First-principles data

near-interface V_Si in the HfO2/SiO2/Si(001) gate stack, Si region, 4.4 Å from its upper (001) boundary with SiO2 (interface no. 1), 4 Si in the site's first coordination shell; DFT-HSE06 (remark: one site in one model; a nearby site is lower; a lower state of another sort isn't counted; the defect moves or rebonds away from this site; a broken-symmetry spin state; this method missed its lab check); effective correlation energy U for defect charge q = -1 0.36 eV
a Si vacancy near the interface of nitrided SiO2 on the polar faces of 4H-SiC, 5.8 Å into the 4H-SiC from interface 1, the Si face, (0001), of 4H-SiC against nitrided SiO2, at a site bonded to 4 C; TASK (remark: one site in one model; the defect moves or rebonds away from this site; includes a wider rearrangement of the stack; the same calculation in HSE06 missed its lab check); effective correlation energy U for defect charge q = +1 0.65 eV; effective correlation energy U for defect charge q = 0 -0.65 eV
N on O's site near the interface of amorphous Al2O3 on amorphous InGaZnO4, 6.6 Å into the amorphous InGaZnO4 from interface 2, at a site bonded to 2 Ga + 1 In + 1 Zn; HISS (remark: one site in one model; includes a wider rearrangement of the stack; not converged with the cell's size; an unsure charge correction; its depth differs with its charge; the same calculation in HSE06 missed its lab check); effective correlation energy U for defect charge q = +3 -0.31 eV; effective correlation energy U for defect charge q = +2 -0.72 eV; effective correlation energy U for defect charge q = +1 0.24 eV
interstitial H close to the interface of Al2O3 on the In-terminated (001) surface of InP, 9.1 Å into the InP from interface 1, the upper cation-terminated (001) face of InP against Al2O3, bonded to 1 P at charge +1, bonded to 1 In at charge -1; DFT-HSE06 (remark: one site in one model; its depth differs with its charge; this method missed its lab check); effective correlation energy U for defect charge q = 0 -0.57 eV
carbon on the hafnium site near the interface of a-HfO2 on a-SiO2, interface 2, depth 0.1 Å into a-SiO2, 7 oxygen neighbors; TASK (remark: one site in one model; includes a wider rearrangement of the stack; involves a charge at which the stack's own anions bond to each other; not converged with the cell's size; its depth differs with its charge; the same calculation in HSE06 missed its lab check); effective correlation energy U for defect charge q = +1 0.42 eV
V_N near the Si2N2O/Si(001) interface, interface 1, depth 3.3 Å into a-Si2N2O, 3 silicon neighbors; HISS (remark: one site in one model; the same calculation in HSE06 missed its lab check); effective correlation energy U for defect charge q = 0 0.63 eV
In on As's site near the interface of HfO2 on In-terminated InAs(001), 1.1 Å into the InAs from interface 2, the lower cation-terminated (001) face of InAs against HfO2, at a site bonded to 4 In; TASK (remark: one site in one model; includes a wider rearrangement of the stack; its depth differs with its charge; the same calculation in HSE06 missed its lab check); effective correlation energy U for defect charge q = 0 0.51 eV
near-interface V_Ga for SiO2 on polar-face GaN, 1.2 Å into GaN from interface 2, N-polarity (000-1) face of GaN touching SiO2, 4 bonds to N; DFT-HSE06 (remark: one site in one model; the defect moves or rebonds away from this site; not converged with the cell's size; an unsure charge correction; this method missed its lab check); effective correlation energy U for defect charge q = -2 0.21 eV
N on O's site near the interface of SiO2 on Si(001), interface 2, depth 0.5 Å into a-SiO2, 2 silicon neighbors; DFT-HSE06 (remark: one site in one model; includes a wider rearrangement of the stack; this method missed its lab check); effective correlation energy U for defect charge q = 0 0.94 eV